Formula; Space group; Theory; Result
AcCuPuO₆; #5; r2SCAN+U; "occupation n_3d per Cu atom 9.2; mean energy of the filled copper 3d states measured from the valence band edge -3.25 eV; occupation n_6d per Ac atom 0.9; mean energy of the filled actinium 6d states measured from the valence band edge -2.87 eV; occupation n_5f per Ac atom 0.4; mean energy of the filled actinium 5f states measured from the valence band edge -2.22 eV"
Na₃ThPu₂Se₆; #12; r2SCAN+rVV10; electronic DOS at the Fermi energy 0.69 per eV per atom
LiMn₂SnO₆; #1; DFT-HSE06; calculated direct band gap 1.61 eV
YIn₂GaI₆; #146; r2SCAN+rVV10; "average partial charge on yttrium by Bader partitioning 1.96 e; average partial charge on indium by Bader partitioning 0.67 e; average partial charge on gallium by Bader partitioning 0.59 e; average partial charge on iodine by Bader partitioning -0.65 e"
K₂U₂HfSe₆; #12; DFT-HSE06; calculated direct band gap 0.70 eV
Ni6PdPt5; Immm; DFT-r2SCAN; calculated Eg^SOC 0.00 eV
LaPtP; I41md; DFT-HSE06; calculated Eg^SOC 0.00 eV
BaRhZn2; R-3m; DFT-r2SCAN; "average Bader volume of Ba 29.9 Å3; average Bader volume of Rh 27.3 Å3; average Bader volume of Zn 18.3 Å3"
Pd₂CuSn; #225; DFT-r2SCAN; "imaginary part of the dielectric constant due to interband transitions at 3 eV 5.1; imaginary part of the dielectric constant due to interband transitions at 5 eV 6.0"
AgAu; I41/amd; DFT-r2SCAN; mean atomic volume 17.4 Å3/atom
C₂₂H₂₈N₂NiO₁₀; #2; r2SCAN+rVV10; magnetization M 0.03 μB per atom
Ni₆OF₁₁; #8; r2SCAN+U; B0 123 GPa